Calculated properties

In₆AlP₆As (No. 160), neutral vacant indium site (site 4 of 6), 42-atom supercell, referenced to the pure elements by r²SCAN => defect formation energy 4.53 eV
ordered FeTe₁.₅Se₀.₅ (No. 6), neutral selenium on the tellurium site (site 2 of 3), 24-atom supercell, referenced to the pure elements by HSE06 => defect formation energy -0.31 eV
SrAuSi (No. 194), neutral vacant gold site, 24-atom supercell, referenced to the pure elements by HSE06 (remark: doubtful: it includes the strain energy of another functional's geometry) => defect formation energy 2.24 eV
ordered Mg₂In₂.₅Ga₀.₅ (No. 2), neutral indium on the magnesium site (next to 1 Ga, 8 In and 3 Mg), 30-atom supercell, referenced to the pure elements by r²SCAN+D3(BJ) (remark: doubtful: it includes the strain energy of another functional's geometry) => defect formation energy 0.31 eV
Pb6STe5 (P-1), neutral Pb vacancy (next to 2 S and 4 Te), 24-atom cell, from the pure elements by SCAN+rVV10 (remark: doubtful: it includes the strain energy of another functional's geometry) => defect formation energy 1.98 eV
Sr₂AuZn₃ (No. 69), neutral vacant zinc site (site 2 of 2), 36-atom supercell, referenced to the pure elements by MACE-MPA-0 (machine-learned potential) => defect formation energy 0.71 eV
In₇As₂Sb₅ (No. 12), neutral vacant antimony site (site 2 of 3), 42-atom supercell, referenced to the pure elements by PBEsol => defect formation energy 0.42 eV
SnGe₁₀Si (No. 156), neutral vacant silicon site, 48-atom supercell, referenced to the pure elements by r²SCAN (remark: doubtful: a label or description may not fit the structure that was computed) => defect formation energy 2.29 eV
PbSn₃Te₄ (No. 65), neutral tellurium on the tin site (site 2 of 2), 32-atom supercell, referenced to the pure elements by SOGGA (remark: doubtful: it includes the strain energy of another functional's geometry) => defect formation energy 1.36 eV
BaGaGeH (No. 156), neutral vacant hydrogen site, 36-atom supercell, referenced to the pure elements by LDA (remark: doubtful: it includes the strain energy of another functional's geometry) => defect formation energy 0.67 eV
ordered CdS₀.₆Se₀.₄ (No. 71), neutral vacant selenium site, 30-atom supercell, referenced to the pure elements by PET-OMat-S+D3(BJ) (machine-learned potential) => defect formation energy 2.24 eV
ordered InP₀.₅As₀.₅ (No. 25), neutral vacant indium site (site 3 of 5), 32-atom supercell, referenced to the pure elements by N12 (remark: doubtful) => defect formation energy 3.41 eV
Ti₆In₂N (No. 164), neutral vacant indium site, 27-atom supercell, referenced to the pure elements by r²SCAN => defect formation energy 4.15 eV
PtNi₅GeSi₅ (No. 6), neutral vacant nickel site (site 4 of 5), 24-atom supercell, referenced to the pure elements by r²SCAN => defect formation energy 1.46 eV
Bi₂Sb₂STe₅, neutral antimony on the tellurium site (site 1 of 5) in a sheet, 20-atom supercell, referenced to the pure elements by MACE-MPA-0 (machine-learned potential) => defect formation energy 0.69 eV
TaWSe₃Te (No. 187), neutral vacant tantalum site, 36-atom supercell, referenced to the pure elements by PET-OMat-S (machine-learned potential) (remark: doubtful: it includes the strain energy of another functional's geometry) => defect formation energy 2.38 eV
NiCuC₄N₄, neutral vacant carbon site in a sheet, 20-atom supercell, referenced to the pure elements by MACE-MPA-0 (machine-learned potential) => defect formation energy 2.27 eV
Ti₄GaC₂ (No. 63), neutral vacant titanium site (14-fold site), 42-atom supercell, referenced to the pure elements by r²SCAN => defect formation energy 3.93 eV
Zr₃PdCu₂Al₃ (No. 157), neutral zirconium on the copper site, 27-atom supercell, referenced to the pure elements by optB88-vdW (remark: doubtful: it includes the strain energy of another functional's geometry) => defect formation energy 2.52 eV
Hf₂TiSSe₅ (No. 156), neutral vacant hafnium site (next to 3 S and 3 Se), 36-atom supercell, referenced to the pure elements by HSE06+D3(BJ) (remark: doubtful: it includes the strain energy of another functional's geometry) => defect formation energy 7.16 eV
In₅NAs₄ (No. 82), neutral vacant indium site (next to 1 N), 30-atom supercell, referenced to the pure elements by r²SCAN+D3(BJ)-ATM => defect formation energy 3.96 eV
ordered In₀.₇₅Al₀.₂₅P (No. 166), neutral vacant phosphorus site (next to 3 Al and 3 In), 32-atom supercell, referenced to the pure elements by r²SCAN+SOC (remark: doubtful: it includes the strain energy of another functional's geometry) => defect formation energy 0.10 eV
NbCo₅ (No. 216), neutral vacant cobalt site (16-fold site), supercell size: 24 atoms, chemical potential limit: Nb-rich by HSE06 (remark: doubtful: it includes the strain energy of another functional's geometry) => defect formation energy 1.83 eV
Hf₂Ta₂C₃N (No. 47), neutral carbon on the nitrogen site, 32-atom supercell, referenced to the pure elements by HSE06 (remark: doubtful: it includes the strain energy of another functional's geometry) => defect formation energy 1.02 eV
PbSn₂Te₃ (No. 71), neutral lead on the tin site, 30-atom supercell, referenced to the pure elements by rMS-RPBEl (remark: doubtful: it includes the strain energy of another functional's geometry) => defect formation energy -0.31 eV
Hf₃Au₂CuAl₃ (No. 157), neutral vacant aluminum site, 27-atom supercell, referenced to the pure elements by r²SCAN => defect formation energy 2.40 eV
TaNb3VN5 (P3m1), neutral Nb vacancy (site 1 of 3), 40-atom cell, from the pure elements by r²SCAN => defect formation energy 3.89 eV
Sn3Se4 (R-3m), neutral Sn vacancy (site 1 of 2), 28-atom cell, Se-rich by r²SCAN+rVV10 => defect formation energy -0.43 eV
SrPd6In6 (C2/m), neutral Pd interstitial, 26-atom cell, from the pure elements by vdW-DF2 (remark: doubtful: it includes the strain energy of another functional's geometry) => defect formation energy 2.07 eV
Hf₂RuGe₂ (No. 127), neutral vacant ruthenium site, 30-atom supercell, referenced to the pure elements by HSE06 (remark: doubtful: it includes the strain energy of another functional's geometry) => defect formation energy 2.74 eV
MgCd5Te6 (P-4m2), neutral Cd vacancy (site 2 of 3), 24-atom cell, from the pure elements by r²SCAN => defect formation energy 3.09 eV
YAsTe (P4/nmm), neutral As vacancy, 48-atom cell, from the pure elements by r²SCAN => defect formation energy 1.00 eV